crystal  symmetry  system  functional  remark  highest stable charge [e]
MgZn7Se8  F-43m  interstitial Si, an ordered alloy  r²SCAN with HSE06 band edges  a lower state may be missing; the guest may have taken a host atom's site; a further charge may be stable  4
rhombohedral perovskite AlLaO$_{3}$  -  Zn interstitial ($\mathrm{Zn_{i}}$)  HSE  a lower state may be missing; a further charge may be stable; this method missed its lab check  2